DFT results

Compound, Case, Theory, Electron affinity (EA) [eV]
Re3Te2Se2Br, two-dimensional crystal, revTPSS, 5.07